Calculated properties

## acetylacetone (enol) adsorbed on fluorinated rutile TiO2(110), with 5.2 terminal F and 5.2 bridging F per nm², associative (non-dissociative) adsorption at 0.87 nm⁻²
r²SCAN+rVV10 results
remark: the gap nearly closes, so it's sensitive to the cell and method; the surface is metastable, as it has a lower form
Q_Bader(adsorbate), net: 0.16 e
adsorbate-induced shift of the vacuum level: -0.59 eV

## CH3C(CH)C(CH2)CH3* on Ru(0001)
rev-vdW-DF2 results
adsorbate net charge from Bader charge analysis: -0.65 e
Δφ on adsorption at 1.02 nm² per adsorbate: -0.89 eV
wavenumber of the stiffest harmonic adsorbate mode: 3009 cm-1